First-principles data

Crystal & Symmetry & Theory & Result \\
\hline
L10 Ni$_2$FeGa & I4/mmm, #139 & DFT-r2SCAN & 4p-projected electron count per Ga site in the occupied bands 2.9; normalized first moment of the occupied Ga 4p projected density of states about E$_F$ -4.32 eV \\
LaTmO$_3$ & Pnma, #62 & DFT-r2SCAN & 5d-projected electron count per La site in the occupied bands 1.2; VBM-referenced center of mass of the occupied La 5d partial DOS -1.84 eV; 4f-projected electron count per La site in the occupied bands 0.2; VBM-referenced center of mass of the occupied La 4f partial DOS -1.04 eV; 5d-projected electron count per Tm site in the occupied bands 1.2; VBM-referenced center of mass of the occupied Tm 5d partial DOS -1.95 eV \\
LaCo$_5$P$_3$ & Cmcm, #63 & DFT-r2SCAN & 3p-projected electron count per P site in the occupied bands 3.7; normalized first moment of the occupied P 3p projected density of states about E$_F$ -5.15 eV \\
Ag$_4$Zn$_2$Al & Cmmm, #65 & DFT-r2SCAN & 4d-projected electron count per Ag site in the occupied bands 9.8; normalized first moment of the occupied Ag 4d projected density of states about E$_F$ -5.10 eV; 3d-projected electron count per Zn site in the occupied bands 10; normalized first moment of the occupied Zn 3d projected density of states about E$_F$ -7.74 eV; 3p-projected electron count per Al site in the occupied bands 3.1; normalized first moment of the occupied Al 3p projected density of states about E$_F$ -3.26 eV \\
BaAg$_4$Cu$_3$F$_{12}$ & Im$\bar{3}$, #204 & r²SCAN+U & 4d-projected electron count per Ag site in the occupied bands 9.9; VBM-referenced center of mass of the occupied Ag 4d partial DOS -1.33 eV; 5p-projected electron count per Ba site in the occupied bands 6.0; VBM-referenced center of mass of the occupied Ba 5p partial DOS -12.85 eV; 3d-projected electron count per Cu site in the occupied bands 9.1; VBM-referenced center of mass of the occupied Cu 3d partial DOS -4.49 eV \\
LaPd$_3$Al$_2$ & P6/mmm, #191 & DFT-r2SCAN & 3p-projected electron count per Al site in the occupied bands 2.0; normalized first moment of the occupied Al 3p projected density of states about E$_F$ -3.35 eV \\
Sr$_2$BiSbS$_5$ & Cmc2$_1$, #36 & r²SCAN+rVV10 & 6s-projected electron count per Bi site in the occupied bands 2.0; VBM-referenced center of mass of the occupied Bi 6s partial DOS -11.12 eV; 6p-projected electron count per Bi site in the occupied bands 2.2; 5s-projected electron count per Sb site in the occupied bands 1.9; VBM-referenced center of mass of the occupied Sb 5s partial DOS -8.86 eV; 5p-projected electron count per Sb site in the occupied bands 2.4 \\
Cr$_3$NiB$_2$ & Fmm2, #42 & DFT-r2SCAN & 3d-projected electron count per Cr site in the occupied bands 5.1; normalized first moment of the occupied Cr 3d projected density of states about E$_F$ -2.52 eV; 3d-projected electron count per Ni site in the occupied bands 8.7; normalized first moment of the occupied Ni 3d projected density of states about E$_F$ -2.85 eV; 2p-projected electron count per B site in the occupied bands 2.6; normalized first moment of the occupied B 2p projected density of states about E$_F$ -4.71 eV \\
V4Mn2Zn3C3 & C2/c & DFT-r2SCAN & 2p-projected electron count per C site in the occupied bands 3.4; normalized first moment of the occupied C 2p projected density of states about E$_F$ -4.60 eV \\
Sr$_2$InSbO$_6$ & C2/m, #12 & DFT-r2SCAN & 5p-projected electron count per Sb site in the occupied bands 1.1; VBM-referenced center of mass of the occupied Sb 5p partial DOS -4.17 eV; 2p-projected electron count per O site in the occupied bands 5.1; VBM-referenced center of mass of the occupied O 2p partial DOS -1.68 eV \\
MgCu$_5$Al$_2$ & P4/mmm, #123 & DFT-r2SCAN & 3d-projected electron count per Cu site in the occupied bands 9.8; normalized first moment of the occupied Cu 3d projected density of states about E$_F$ -3.59 eV; 3p-projected electron count per Al site in the occupied bands 3.1; normalized first moment of the occupied Al 3p projected density of states about E$_F$ -3.67 eV \\
Ti$_{10}$VBi$_5$ & I422, #97 & DFT-r2SCAN & 3d-projected electron count per Ti site in the occupied bands 3.0; normalized first moment of the occupied Ti 3d projected density of states about E$_F$ -1.37 eV; 3d-projected electron count per V site in the occupied bands 3.9; normalized first moment of the occupied V 3d projected density of states about E$_F$ -1.55 eV; 6s-projected electron count per Bi site in the occupied bands 1.6; normalized first moment of the occupied Bi 6s projected density of states about E$_F$ -12.00 eV \\